r²SCAN, of the electrons alone, at long wavelengths gives MgZnO2 (P3m1) a birefringence of 0.009 and an optical index n of 1.854. a device simulation on DFT inputs predicts that CdIn2GeN4 (I-42m) (wavelength: 850, thickness: 1200, diameter: 5, bias: 3.4, gap: HSE06, bands: hse06, hole mobility: 7) (remark: with an input set by hand) has a photodiode hole mobility μh of 7.0 cm2/V·s. DFT-r2SCAN gives the ThMg (103) surface (P4/nmm) a specific surface energy of 1.0 J/m2. DFT-r2SCAN gives Pd4Ag3 (Immm) an E_f of -0.1 eV per atom. DFT-HSE06 gives In2Te2Se (Cc) a cell volume per atom of 36 A^3/atom. DFT-r2SCAN predicts that Sr4Zn3Ge (Pmm2) has a net magnetization of 0.0 μ_B/atom. DFT-r2SCAN gives Hf5NbN6 (C2/m) a spectral width of the transparent region above the lowest plasmon frequency of 0.00 eV, a spectral width of the hyperbolic region of 0.00 eV, a C* of 6, a L* of 92.6, a red–green coordinate a* of -1 and a CIE 1976 colour parameter b* of 5. Boltzmann equation in r²SCAN gives Cu2InAlS4 (I-4) a coherence fraction κC/(κP + κC) at 300 K from r2SCAN BTE calculations of 2.00 %, a highest-to-lowest directional ratio of lattice thermal conductivity κl at 300 K obtained by solving the BTE with r2SCAN force constants of 1.09, a r2SCAN phonon thermal conductivity κph in the direction of poorest heat conduction at 300 K of 6.00 W/m·K, a mean relative phonon linewidth at 300 K (BTE, r2SCAN) of 3.60 % and a mean κ_lat at T = 300 K obtained by solving the phonon Boltzmann equation with r2SCAN force constants of 6.34 W/m·K. BSE on r²SCAN gives Rb2PtCl2F4 (I4/mmm) a Cl K-edge linear dichroism of 0.60 Mb and an E_CBM − E_peak for the first Cl K-edge XANES peak (BSE) of 3.1 eV. PET-MAD, in a cluster expansion on structures that the potential relaxed and DFT didn't gives Sc2AsTe (P63/mmc) (pair: As Te) an order–disorder transition temperature from an MLIP-based cluster expansion of 2660 K, a fraction of antisite defects at 1000 K (ML potential cluster expansion) of 1.1 % and a chemical ordering energy from a cluster expansion fitted to a machine-learning potential of 79 meV atom⁻¹. r²SCANh predicts that LaGaTe2 (P21/m) has a net magnetization of 0.0 μ_B/atom. linear response in r²SCAN predicts that NiCu2Zn (P4/mmm) has a λep of 0.12.